Simulation summary

formula; case; theory; remark; result
pristine Ru(0001); "band of the rock of CH3 bonded to Al and Ru (the lower in wavenumber of 2 such; one mode per cell) at the reacting site after the step AlMe3 → AlMe2* + Me*, 1.0 nm² cell"; rev-vdW-DF2; "not checked against measurements; the product may have lower forms"; infrared band strength per cell for out-of-plane polarisation 3.1 km/mol
pristine W(110); "band of the bend of CH bonded to two C and W (mixed with the C-N stretch of NH bonded to C and two W; the 2nd highest in wavenumber of 7 such; 2 modes per cell) at the reacting site after the step aniline → NHPh* + H* (aniline dissociates at a bond to H), 1.1 nm² cell"; DFT-PBEsol; "not checked against measurements; the product may have lower forms"; infrared band strength per cell for out-of-plane polarisation 0.2 km/mol
β-Si3N4(10-10) with 4.5 NH2 and 4.5 NH per nm²; band of the N-H stretch of weakly hydrogen-bonded NH bonded to two Si (3 modes per cell) at the reacting site after the step N-H* + HfCl4 → N-HfCl3* + HCl, 1.3 nm² cell; DFT-PBEsol; "not checked against measurements; the product may have lower forms"; infrared band strength per cell for out-of-plane polarisation 150 km/mol
H-saturated Si₀.₅Ge₀.₅(100)-(2×1) with one H per dimerized surface atom; "band of the scissor of CH2 bonded to C and N (mixed with the antisymmetric deformation of CH3 bonded to C; 2 modes per cell) at the reacting site after the step Si-H* + Hf(NEtMe)4 → Si-Hf(NEtMe)3* + HNEtMe, 1.2 nm² cell"; DFT-PBEsol; "not checked against measurements; one random arrangement of the alloy; the product may have lower forms; rough, from few k-points"; IR band intensity per simulation cell (sum over both field directions parallel to the surface) 9.1 km/mol
otherwise H-covered Si(110); "band of the rock of SiH3 bonded to Ge (mixed with the rock of SiH3 bonded to Si; 2 modes per cell) at the reacting site after the step Si2H6(g) → SiH3* + SiH3* (at two bonded surface atoms (bare Si and bare Ge)), 1.3 nm² cell"; DFT-PBEsol; "not checked against measurements; the product may have lower forms"; infrared band strength per cell for out-of-plane polarisation 1.0 km/mol
SiO₂(101) (α-cristobalite, 4.9 single silanols/nm²); "band of the Si-O stretch of O bonded to Hf and Si (mixed with the Hf-O stretch of O bonded to Hf and Si; one mode per cell) at the reacting site before the step O-HfCl3* + HCOOH → O-HfCl2(O2CH)* + HCl (earlier: HfCl4 binds at O-H and loses Cl as HCl), 1.6 nm² cell"; rev-vdW-DF2; not checked against measurements; infrared band strength per cell for out-of-plane polarisation 370 km/mol
hydroxylated monoclinic HfO2(-111), with 2.3 terminal OH and 2.3 bridging OH per nm²; "band of the bend of OH bonded to two Hf (the 4th highest in wavenumber of 6 such; one mode per cell) at the reacting site after the step O-H* + TaCl5 → O-TaCl4* + HCl, 1.3 nm² cell"; DFT-PBEsol; "not checked against measurements; the product may have lower forms; rough, from few k-points"; IR band intensity per simulation cell (sum over both field directions parallel to the surface) 140 km/mol
bare Mo(110); band of the In-C stretch of CH3 bonded to In (one mode per cell) at the reacting site after the step InMe3 → InMe2* + Me*, 1.1 nm² cell; r2SCAN+rVV10; "not checked against measurements; the product may have lower forms"; infrared band strength per cell for out-of-plane polarisation 9.9 km/mol